ordered GaSb0.25As0.75 in P-43m, cubic / PET-OMat-S (machine-learned potential) / maximum zone-centre vibrational frequency of the computational cell: 239.6 cm-1 / energy relative to the composition-weighted average of GaAs and GaSb in their F-43m forms: 22.62 meV/atom